phenacite-type Ge$_3$N$_4$ was studied in PET-OMat-S+D3(BJ) (machine-learned potential), where its ΔE$_f$ equals -0.20 eV per atom. Measurements on Ge3N4 (phase not stated) find a formation enthalpy of -68.2 kJ/mol (298 K).
HgPb$_3$SeTe$_3$ in Amm2 was studied in PBE, where its V/N equals 34.3 A^3/atom.
Ca$_6$O$_2$PbSn in Fm$\bar{3}$m was studied in revPBE (remark: doubtful: it includes the strain energy of another functional's geometry), where its excess enthalpy over a mechanical mixture of Pm$\bar{3}$m Ca$_3$PbO and Pm$\bar{3}$m Ca$_3$SnO equals 0.485 meV atom⁻¹.
Within PET-OMAD-S (machine-learned potential), HfO$_4$Zr(001) surface in P2$_1$ (d$_{slab}$ = 15.6 Å) is found to have a surface energy of 2.26 J/m^2.
HfN$_3$NbZr(010) surface in Imm2 (d$_{slab}$ = 6.8 Å) was studied in PBEsol (remark: doubtful: it includes the strain energy of another functional's geometry), where its surface energy equals 1.78 J/m^2.
A neutral S vacancy (site 3 of 5) in Hg2Zn3S5 in Cm (30-atom cell, from the pure elements) was studied in PBEsol, where its formation energy E$_f$ equals 3.76 eV.
Within PBE, Al$_2$As$_5$Ga$_3$(100) surface in Imm2 (d$_{slab}$ = 8.1 Å) is found to have an EA of 3.98 eV.
GeO$_{12}$Si$_4$Sn in C222 was studied in HSEsol, where its calculated bandgap equals 5.43 eV.
A sheet of Ga3Te2S was studied in revPBE, where its ionization energy equals 5.14 eV.
Within LDA, a nanosheet of I$_2$Mn in P$\bar{3}$m1 (3 monolayers) (remark: not the ground state) is found to have a maximum local spin moment of 4.217 μB.
MoW5C3Si3 in P31m was studied in PBEsol, where its ΔE$_f$ equals -0.07 eV per atom.
Within PBE, InN in F$\bar{4}$3m is found to have an incompressibility of 121 GPa. In the lab, InN (wurtzite, P63mc) shows a bulk modulus of 125.5 GPa (fitted with unusually high pressure derivative 12.7, angle-dispersive X-ray diffraction).